Simulation summary

clean (1̄11)-oriented monoclinic HfO₂ surface, Cl atom (in Cl3Zr; bonded to Zr) of the adsorbed product of the step ZrCl4 → ZrCl3* + Cl*, coverage 0.76 × 10¹⁴ cm⁻² / PBEsol ΔSCF on r2SCAN+rVV10 geometries (remark: its lab check passed, but had no case like this; the product may have lower forms) / core-level Cl 2p3/2 binding energy (from the vacuum level of the adsorbate-free surface, calibrated to one measured line) 203.96 eV
Si₀.₅Ge₀.₅(100)-p(2×2) (clean, asymmetric-dimer model), Cl atom (bonded to Si of the surface; one of 2 alike) of reacted Cl2 (split into 2 × Cl (on Si)), coverage 0.82 × 10¹⁴ cm⁻² / HSE06 ΔSCF on r2SCAN+rVV10 geometries (remark: one random arrangement of the alloy; other products may be lower) / core-level Cl 2p3/2 binding energy (from the vacuum level of the adsorbate-free surface, calibrated to one measured line) 203.53 eV
clean NiSi(010) (Pnma setting, b the shortest axis), Cl atom (bonded to W) of intact adsorbed WCl5, coverage 0.89 × 10¹⁴ cm⁻² / RPBE ΔSCF on r2SCAN+rVV10 geometries (remark: its lab check passed, but had no case like this; the thin slab distorts; the surface is metastable, as it has a lower form; at best metastable, as a reacted form is lower; a charge-transfer final state, so the main line may lie higher) / core-level Cl 2p3/2 binding energy (from the Fermi level, calibrated to one measured line) 197.85 eV
pristine β-Ga₂O₃(010), Cl atom (in Cl3Ti; bonded to Ti, and to Ga of the surface; one of 2 alike) of the adsorbed product of the step TiCl4 → TiCl3* + Cl*, coverage 0.73 × 10¹⁴ cm⁻² / r2SCAN ΔSCF on r2SCAN+rVV10 geometries (remark: its lab check passed, but had no case like this; the surface is metastable, as it has a lower form; the product may have lower forms) / core-level Cl 2p3/2 binding energy (from the vacuum level of the adsorbate-free surface, calibrated to one measured line) 205.18 eV
clean (101̄0) surface of wurtzite ZnO, Cl atom (bonded to 2 Zn of the surface; Cl-surface Zn 2.25 to 2.47 Å) of the adsorbed product of the step TiCl3* → TiCl2* + Cl* (earlier: TiCl4 dissociates at its bond to Cl), coverage 0.75 × 10¹⁴ cm⁻² / r2SCAN ΔSCF on r2SCAN+rVV10 geometries (remark: its lab check passed, but had no case like this; the product may have lower forms) / core-level Cl 2p3/2 binding energy (from the vacuum level of the adsorbate-free surface, calibrated to one measured line) 204.54 eV
clean, distorted cubic TaN(100) surface, Cl atom (bonded to Mo) of intact adsorbed MoOCl4, coverage 0.65 × 10¹⁴ cm⁻² / RPBE ΔSCF on r2SCAN+rVV10 geometries (remark: its lab check passed, but had no case like this; the thin slab distorts; the surface is metastable, as it has a lower form; partly dissociated, with a bond stretched by over 18%; the slab is probably too thin, so it may be 0.4 eV off; at best metastable, as a reacted form is lower) / core-level Cl 2p3/2 binding energy (from the Fermi level, calibrated to one measured line) 197.22 eV
(101) surface of α-cristobalite SiO₂ with OCH₃ at a coverage of 4.9 nm⁻², Cl atom (bonded to C of the surface) of reacted AlCl3 (split into AlCl2 (on O) and CH3Cl (with CH3 from the slab, with no bond to the surface)), coverage 0.61 × 10¹⁴ cm⁻² / r2SCAN ΔSCF on r2SCAN+rVV10 geometries (remark: its lab check passed, but had no case like this; other products may be lower) / core-level Cl 2p3/2 binding energy (from the vacuum level of the adsorbate-free surface, calibrated to one measured line) 204.35 eV
bare C54-TiSi2(001), Cl atom (bonded to Ti of the surface; one of 2 alike) of reacted MoOCl4 (split into Cl2Mo (on Si and Ti), O (on Si and Ti) and 2 × Cl (on Ti)), coverage 0.64 per nm² / PBEsol ΔSCF on r2SCAN+rVV10 geometries (remark: its lab check passed, but had no case like this; the thin slab distorts; the surface is metastable, as it has a lower form; other products may be lower) / core-level Cl 2p3/2 binding energy (from the Fermi level, calibrated to one measured line) 198.00 eV
bare Co(0001), Cl atom (bonded to Ta, and to 2 Co of the surface; one of 2 alike) of intact adsorbed TaCl5, coverage 1.19 per nm² / PBEsol ΔSCF on r2SCAN+rVV10 geometries (remark: its lab check passed, but had no case like this) / core-level Cl 2p3/2 binding energy (from the Fermi level, calibrated to one measured line) 198.93 eV
a-Ta₂O₅ (4.7 OH/nm²), Cl atom (bonded to Ta of the surface; accepting an H bond from O) of reacted HCl (split into Cl (on Ta) and H (on O)), coverage 0.79 × 10¹⁴ cm⁻² / r2SCAN ΔSCF on r2SCAN+rVV10 geometries (remark: its lab check passed, but had no case like this; one small patch, and a learned potential made the glass; the surface is metastable, as it has a lower form; other products may be lower) / core-level Cl 2p3/2 binding energy (from the vacuum level of the adsorbate-free surface, calibrated to one measured line) 202.88 eV
hydroxylated α-Al₂O₃(0001) slab carrying 15.3 bridging OH groups per square nanometer of surface, Cl atom (in Cl2OV; bonded to V; accepting an H bond from O; Cl-V 2.24 Å) of the adsorbed product of the step O-H* + VOCl3 → O-VOCl2* + HCl, coverage 0.73 × 10¹⁴ cm⁻² / PBEsol ΔSCF on r2SCAN+rVV10 geometries (remark: its lab check passed, but had no case like this; the product may have lower forms) / core-level Cl 2p3/2 binding energy (from the vacuum level of the adsorbate-free surface, calibrated to one measured line) 202.62 eV
bare AlN (101̄0) substrate, Cl atom (bonded to Al of the surface) of reacted SiHCl3 (split into Cl2HSi (on Al and N) and Cl (on Al)), coverage 1.08 × 10¹⁴ cm⁻² / r2SCAN ΔSCF on r2SCAN+rVV10 geometries (remark: its lab check passed, but had no case like this; other products may be lower) / core-level Cl 2p3/2 binding energy (from the vacuum level of the adsorbate-free surface, calibrated to one measured line) 203.85 eV
bare Ta(110), Cl atom (bonded to 3 Ta of the surface; one of 2 alike) of reacted BCl3 (split into BCl (on Ta) and 2 × Cl (on Ta)), coverage 0.81 per nm² / PBEsol ΔSCF on r2SCAN+rVV10 geometries (remark: its lab check passed, but had no case like this; other products may be lower) / core-level Cl 2p3/2 binding energy (from the Fermi level, calibrated to one measured line) 199.67 eV
fluorinated anatase TiO₂(101) surface holding 5.2 bridging and 5.2 terminal F per nm², Cl atom (bonded to Hf; one of 4 alike) of intact adsorbed HfCl4, coverage 0.86 × 10¹⁴ cm⁻² / PBEsol ΔSCF on r2SCAN+rVV10 geometries (remark: its lab check passed, but had no case like this) / core-level Cl 2p3/2 binding energy (from the vacuum level of the adsorbate-free surface, calibrated to one measured line) 204.41 eV
Si-terminated bare CoSi₂(111) surface (outermost trilayer Si-Co-Si), Cl atom (bonded to Si and Co of the surface; one of 2 alike) of reacted SnCl4 (split into Cl2Sn (on Co and Si) and 2 × Cl (on Co and Si)), coverage 0.91 × 10¹⁴ cm⁻² / r2SCAN ΔSCF on r2SCAN+rVV10 geometries (remark: its lab check passed, but had no case like this; other products may be lower) / core-level Cl 2p3/2 binding energy (from the Fermi level, calibrated to one measured line) 198.86 eV
bare bixbyite In2O3(111), Cl atom (in Cl3Zr; bonded to Zr) of reacted ZrCl4 (split into Cl3Zr (on In and O) and Cl (on In)), coverage 0.56 per nm² / HSE06 ΔSCF on r2SCAN+rVV10 geometries (remark: its lab check passed, but had no case like this; other products may be lower) / core-level Cl 2p3/2 binding energy (from the vacuum level of the adsorbate-free surface, calibrated to one measured line) 203.63 eV